CdLiCsF4 (P2_1/m, monoclinic) by r2SCAN meta-GGA => ΔE(VB1–VB2) 0.00 eV
TiTl2Br2F4 (I4/mmm, tetragonal) by r2SCAN meta-GGA => ΔE(VB1–VB2) 0.00 eV
W3La2O12 (C2/c, monoclinic) by r2SCAN meta-GGA => ΔE(VB1–VB2) 0.00 eV
LiSr2InBr6 (R3) by r2SCAN+rVV10 => ΔE(VB1–VB2) 1.44 eV
TbSmBr3 (C2/m, monoclinic) by r2SCAN+rVV10 => ΔE(VB1–VB2) 0.16 eV
SnMg2SiAs4 (I-4, tetragonal) by r2SCAN+rVV10 => ΔE(VB1–VB2) 0.03 eV
CaMg3Br8 (R-3m) by r2SCAN+rVV10 => ΔE(VB1–VB2) 0.11 eV
VRb2CsSe4 (I-42m, tetragonal) by r2SCAN+rVV10 => ΔE(VB1–VB2) 0.04 eV
Pa2K2O5F2 (I4/mmm, tetragonal) by r2SCAN meta-GGA => ΔE(VB1–VB2) 0.00 eV
In2Sr3P4 (C2/c, monoclinic) by r2SCAN+rVV10 => ΔE(VB1–VB2) 0.34 eV
ordered Hg0.5Zn0.5S (P-4m2, tetragonal) by r2SCAN meta-GGA => ΔE(VB1–VB2) 0.00 eV
ZrCs2IBr5 (I4mm, tetragonal) by r2SCAN+rVV10 => ΔE(VB1–VB2) 0.00 eV
ordered Cs0.25Rb0.75Br (Pm-3m, cubic) by r2SCAN+rVV10 => ΔE(VB1–VB2) 0.00 eV
ScMgAgF6 (P-31c, trigonal) by r2SCAN meta-GGA => ΔE(VB1–VB2) 0.00 eV
Li10N3I (P-6m2, hexagonal) by r2SCAN meta-GGA => ΔE(VB1–VB2) 0.21 eV
InBiO4 (P2/c, monoclinic) by r2SCAN meta-GGA => ΔE(VB1–VB2) 0.02 eV
VAgCl6 (R-3, rhombohedral) by r2SCAN meta-GGA => ΔE(VB1–VB2) 0.12 eV
V2KRbO6 (C2/c, monoclinic) by r2SCAN meta-GGA => ΔE(VB1–VB2) 0.00 eV
ordered Mg0.2Zn0.8O (P3m1, trigonal) by r2SCAN meta-GGA => ΔE(VB1–VB2) 0.00 eV
Bi2Cs3Cl9 (P-3m1, trigonal) by r2SCAN+rVV10 => ΔE(VB1–VB2) 0.98 eV
ThCaNa2Se4 (P2/m, monoclinic) by r2SCAN+rVV10 => ΔE(VB1–VB2) 0.00 eV
Na2TiSi4O11·2H2O (P21/c) by r2SCAN meta-GGA => ΔE(VB1–VB2) 0.00 eV
TaInSr2O6 (Fm-3m, cubic) by r2SCAN meta-GGA => ΔE(VB1–VB2) 0.00 eV
Pb2HgO6S (P-1, triclinic) by r2SCAN+rVV10 => ΔE(VB1–VB2) 0.22 eV